scheelite-type BaWO4 (I41/a), (001) surface / r2SCAN+rVV10 / semilocal ionisation energy: 7.35 eV / semilocal electron affinity: 2.15 eV
trigonal Ca4Bi9CdSbO30 (P3), (0001) surface plane / r2SCAN+rVV10 / semilocal ionisation energy: 8.05 eV / semilocal electron affinity: 6.63 eV
orthorhombic Cs2GeAs2 (Ibam), (010) surface plane / r2SCAN+rVV10 (remark: about 0.5 eV less on a face of like energy) / semilocal ionisation energy: 2.43 eV / semilocal electron affinity: 1.33 eV
orthorhombic TlGaCl6 (P2_12_12), (001) surface plane / r2SCAN+rVV10 / semilocal ionisation energy: 8.52 eV / semilocal electron affinity: 7.20 eV